Na2ThP2 in P-3m1 (temperature: 600, doping: 21) was studied in r2SCAN, where its theoretical band gap with spin-orbit coupling, negative for an overlap equals 1.72 eV.
Within r²SCAN's bands with HSE06's correction to the gap (with spin-orbit coupling), thallium tantalum selenide in I$\bar{4}$3m (temperature: 600, doping: 21) is found to have a theoretical band gap with spin-orbit coupling, negative for an overlap of 2.34 eV.
1T-hafnium disulfide was studied in r²SCAN's bands with HSE06's correction to the gap (with spin-orbit coupling), where its theoretical band gap with spin-orbit coupling, negative for an overlap equals 1.85 eV.
Within r²SCAN's bands with HSE06's correction to the gap (with spin-orbit coupling), HfSeS in P3m1 (temperature: 600, doping: 21) is found to have a theoretical band gap with spin-orbit coupling, negative for an overlap of 1.30 eV.
Within r²SCAN's bands with HSE06's correction to the gap (with spin-orbit coupling), InTiTaO$_6$ in P4$_2$nm (temperature: 300, doping: 19) is found to have a theoretical band gap with spin-orbit coupling, negative for an overlap of 3.91 eV.
NaLiZn$_2$Bi$_2$ in P$\bar{3}$m1 (temperature: 300, doping: 20) was studied in r2SCAN, where its theoretical band gap with spin-orbit coupling, negative for an overlap equals -0.03 eV.
Within r2SCAN, Li$_4$CeSi$_2$ in R$\bar{3}$m (temperature: 300, doping: 20) is found to have a theoretical band gap with spin-orbit coupling, negative for an overlap of 0.23 eV.
Within r²SCAN's bands with HSE06's correction to the gap (with spin-orbit coupling), ThMgH$_6$ in R$\bar{3}$m (temperature: 600, doping: 21) is found to have a theoretical band gap with spin-orbit coupling, negative for an overlap of 3.36 eV.
Tl2PtCl6 in Fm-3m (temperature: 600, doping: 21) was studied in r²SCAN's bands with HSE06's correction to the gap (with spin-orbit coupling), where its theoretical band gap with spin-orbit coupling, negative for an overlap equals 2.51 eV.
HoAgPF in P4/nmm (temperature: 300, doping: 20) was studied in r²SCAN's bands with HSE06's correction to the gap (with spin-orbit coupling) (remark: 4f levels left out), where its theoretical band gap with spin-orbit coupling, negative for an overlap equals 0.69 eV.
Within PBEsol, CaTbBiTe in P4/mmm (temperature: 300, doping: 20) (remark: 4f levels left out) is found to have a theoretical band gap with spin-orbit coupling, negative for an overlap of -0.87 eV.
copper(I) chloride in I4$_1$/amd (temperature: 600, doping: 21) was studied in r²SCAN's bands with HSE06's correction to the gap (with spin-orbit coupling), where its theoretical band gap with spin-orbit coupling, negative for an overlap equals 2.93 eV.